The (110) surface of InGaAsSb (P4mm) (16.1 Å film) was studied in PBEsol (remark: doubtful), where its work function equals 4.32 eV.

A (001)-oriented surface of CaPdIn2 (#63) (d_slab = 3.9 Å) was studied in HSE03, where its work function equals 3.54 eV.